At the r2SCAN+rVV10 level, K4SnSe4 in Pnma, orthorhombic shows a density of 3.21 g/cm³, an energy above competing phases of -34 meV/atom and a cohesive energy of 3.20 eV/atom. Experiment gives K4SnSe4 (orthorhombic) a density of 3.13 g/cm³ (single crystal, calculated from X-ray cell).

According to PBE, TiS in P6_3/mmc, hexagonal has a density of 4.47 g/cm³, an energy above competing phases of 49 meV/atom, a cohesive energy of 5.61 eV/atom and a states at Fermi level of 0.70 per eV per atom. As measured, it has a density of 4.46 g/cm³ (hexagonal, theoretical density).